Computed values

| Formula | Symmetry | Method | Remark | top zone-centre optical mode [cm^-1] |
|---|---|---|---|---|
| trigonal BaGa4Nb4O24Sr7 | P3m1 | PBE0 | without LO-TO splitting | 876 |